Calculated properties

1. Cs2CuSb (Cmcm), temperature: 600, doping: 20: scattering in proportion to the density of states in r2SCAN with spin-orbit coupling Seebeck coefficient at 600 K and an electron concentration of 10²⁰ cm⁻³ with a scattering rate proportional to the density of states -217 μV/K, p-type Seebeck coefficient S (10²⁰ cm⁻³, 600 K, DOS-proportional scattering) 300 μV/K